Computed values

Compound & Space group & Case & Functional & Remark & Result \\
\hline
wurtzite BeO & P6$_3$mc, No. 186 & point defect $\mathrm{P_{O}}$, neutral, 1 unpaired electron, 1e20 defects/cm³, averaged over directions & r²SCAN + T-matrix and Boltzmann transport & this method missed its lab check; leaves out scattering by the defect's spin or reorientation; the change in the bonds probably reaches beyond the atoms calculated & lattice thermal conductivity κ$_L$ at room temperature in the mass-only approximation for defect scattering 257 W/mK; lattice thermal conductivity at room temperature with defect scattering from force-constant changes only 137 W/mK \\
(101)-oriented α-cristobalite SiO$_2$ with single ≡Si–OH groups at a surface concentration of 4.9 nm⁻² & - & reaction O-[C3H9Si]* + Ru(EtCp)2 → O-Ru(EtCp)* + [C3H9Si]EtCp (Ru(EtCp)2 = bis(ethylcyclopentadienyl)ruthenium) at a full inhibitor layer of (dimethylamino)trimethylsilane (bound by SiMe3(NMe2) + H* → SiC3H9* + C2H7N; 2.5 per nm²), less one molecule per cell,, 1.63 nm² cell & r²SCAN+rVV10 & not checked against measurements; the separated products may be too high & net reaction energy with reactants and products at infinite separation 3.43 eV \\
third transition state in the aqueous cleavage of the Si-O bond of Si(OSiH3)2F-OSiH3 (a cluster model of SiO2) by F⁻ with NH4⁺ & - & 3 further explicit waters, etchant at 1 mol/L, its parts already together, associative path; at this point: 3 H transfers & B3LYP-D4/C-PCM & - & Si–O_LG distance (LG: leaving group) 1.750 Å; abs(ν$_{imag}$) 559 cm^-1 \\
gaseous WOBr4 & - & name: tetrabromooxotungsten & ωB97M-V//ωB97X-D3(BJ) & - & energy of the rearranged cation relative to the cation at the neutral geometry -0.77 eV; change in anion energy upon geometry optimization from the neutral structure -0.19 eV \\
diamond cubic Si & Fd$\bar{3}$m, No. 227 & point defect $\mathrm{Fe_{Si}}$, net spin 4 μB at charge 0 and 5 μB at charge -1 & HISS & the spin is unsure & generalised configuration coordinate offset ΔQ between the 0 and -1 charge states 0.91 amu^½ Å; maximum ionic displacement between the 0 and -1 charge states 0.06 Å \\
gas-phase dissociative electron attachment e⁻ + acnac → CH3NCCHC(O)CH3⁻ + CH3 & - & parent molecule: the neutral radical of the 4-methylamino-3-penten-2-onato ligand & ωB97M-V//ωB97X-D3(BJ) & not checked against measurements & thermochemical threshold at 0 K 1.35 eV \\
wurtzite Al$_{0.67}$Sc$_{0.33}$N(0001) film sandwiched between two Al(111) electrodes under short-circuit boundary conditions & - & 12 cation planes thick, ordered alloy with zigzag chains of the rarer cation, fcc Al strained to fit the film, abrupt single-domain model, at the interface that the polarization points away from & r²SCAN+rVV10 & not checked against measurements; an electrode reconstructed & interfacial separation (outermost film cations to first electrode plane) 2.59 Å; buckling of the first electrode layer 0.89 Å; σ$_{Bader}$ (electrode half next to the interface) 5.66 e/nm²; mean N Bader charge (outermost N sites of the film) -2.29 e; greatest out-of-plane protrusion of the film's N atoms past its interfacial cation layer 0.57 Å \\
single Ti atom on freestanding pristine monolayer 1T-PtSe$_2$ & - & where it lands & r²SCAN+rVV10 & - & Bader partial charge of titanium 1.64 e; Hirshfeld spin moment of Ti 0.00 μB; N↑ − N↓ 0 μB; nearest-neighbor Ti–Se distance 2.44 Å; nearest-neighbor Ti–Pt distance 2.60 Å \\
attack of aqueous OH⁻ on SiGe beneath its native oxide (modeled by the Si(OSiH$_3$)$_2$(GeH$_3$)-GeH$_3$ cluster) with rupture of the Si–Ge bond & - & 3 further explicit waters, etchant at 1 mol/L, associative path & B3LYP-D4/C-PCM & this method missed its lab check; ωB97M-V's barriers for Ge and SiGe are far above those from measured etch rates & increase in Gibbs energy at 25 °C across the pair of points setting the barrier in ωB97M-V 47.5 kJ/mol \\
chlorine substituting for tungsten at the (211) twin boundary in C11b WSi$_2$ & - & one solute atom per 0.85 nm² & DFT (PBEsol) & not checked against measurements; the solute relaxes over 1 Å off that site & energy of the solute at its most stable segregation site minus that on a substitutional site in bulk WSi$_2$ -1.93 eV \\
HfSiO4 & I41/amd & Si on Hf's site next to interstitial H, charge -1, C1 symmetry, local vibrational mode: the 3rd highest of 4, mostly of atoms other than the defect's H and Si, in a phonon gap & r2SCAN meta-GGA & its lab check passed, but had no case like this & ²⁸Si→³⁰Si isotope shift of the harmonic frequency for the defect's Si atom -0.8 cm^-1; Δω$_{harm}$ (¹⁶O → ¹⁸O at an O site 1.72 Å from the defect Si) -28.3 cm^-1 \\
wurtzite AlN alloyed with Ca and Zr at 12.5% and 12.5% of the cation sites, respectively & - & stress-free, one quasi-random Al36Ca6Zr6N48 cell, uniform polarization reversal through the layered hexagonal structure & r²SCAN+rVV10 & not checked against measurements & energy barrier for polarization reversal 169.9 meV per formula unit; energy offset of the reversed-polarization state from the starting state, without dopant migration -10.0 meV per formula unit; P$_{sp}$ (half the switching charge along c) 115.2 μC/cm2 \\